{"formula": "NaCl-type LaAs", "expt.": "bulk modulus 92 GPa", "xc": "PET-OMAD-S (machine-learned potential)", "bulk modulus [GPa]": 79}